First-principles data

At the r²SCAN level, Ru at the Σ9 (221)[1-10] symmetric tilt grain boundary in fcc Cu (substituting for Cu 0.5 Å from the boundary plane, one solute atom per 0.77 nm²) (remark: this method missed its lab check) shows a ΔE$_{seg}$ (bulk Cu substitutional reference, negative = exothermic segregation) of 0.29 eV.